Simulation summary

Q: What does PBEsol give for Si on Al's site in α-Al2O3 (space group R-3c) (charge -1) (remark: rough, as a distortion around the defect is nearly unstable)?
A: The Si–O stretching force constant for the nearest O atom is 0.7 eV/Å², the bond-stretching force constant between silicon and its 2nd closest oxygen atom is 0.6 eV/Å², the Si–O bond-stretching force constant k (3rd closest O atom) is 0.2 eV/Å², the bond-stretching force constant k between Si and its 4th closest O atom is 0.1 eV/Å² and the radial spring constant between silicon and the 5th to 6th closest oxygen atoms is 0.4 eV/Å².